First-principles data

At the r2SCAN+rVV10 level, Ca2SiTe4 (Pnma) shows an average Bader charge of Ca of 1.48 e, an average Bader charge of Si of 0.98 e and an average Bader charge of Te of -0.98 e.
According to DFT (r2SCAN), Sc4Ni3 (C2/m) has an average Bader charge of Sc of 1.38 e and an average Bader charge of Ni of -1.84 e.
At the r2SCAN+rVV10 level, AgGa4Te7 (Pmn2_1) shows an average Bader charge of Ag of 0.13 e, an average Bader charge of Ga of 0.67 e and an average Bader charge of Te of -0.40 e.
According to DFT (r2SCAN), ZnTa2O6 (P42/mnm) has an average Bader charge of Zn of 1.44 e, an average Bader charge of Ta of 3.06 e and an average Bader charge of O of -1.26 e.
According to DFT (r2SCAN), TmFe2Ge2 (I4/mmm) has an average Bader charge of Tm of 1.62 e, an average Bader charge of Fe of 0.17 e and an average Bader charge of Ge of -0.98 e.
At the r2SCAN+U level, Rb2Nb6VCl18 (R-3) shows an average Bader charge of Rb of 0.89 e, an average Bader charge of Nb of 1.39 e, an average Bader charge of V of 1.49 e and an average Bader charge of Cl of -0.65 e.
At the DFT (r2SCAN) level, YMnSi2 (Pnma) shows an average Bader charge of Y of 1.64 e, an average Bader charge of Mn of 0.30 e and an average Bader charge of Si of -0.97 e.
At the DFT (r2SCAN) level, Pd8In2As (Immm) shows an average Bader charge of Pd of -0.23 e, an average Bader charge of In of 0.81 e and an average Bader charge of As of 0.22 e.